First-principles data

Calculations on 4H-BaSrMn2O6 with r2SCAN+U yield a rms displacement along one axis at 298 K (Ba) of 0.079 Å, a rms displacement along one axis at 298 K (Sr) of 0.085 Å, a rms displacement along one axis at 298 K (Mn) of 0.055 Å and a rms displacement along one axis at 298 K (O) of 0.082 Å.

With r2SCAN, we obtain for chalcopyrite ZnSiN2 a rms displacement along one axis at 298 K (Zn) of 0.066 Å, a rms displacement along one axis at 298 K (Si) of 0.051 Å and a rms displacement along one axis at 298 K (N) of 0.059 Å.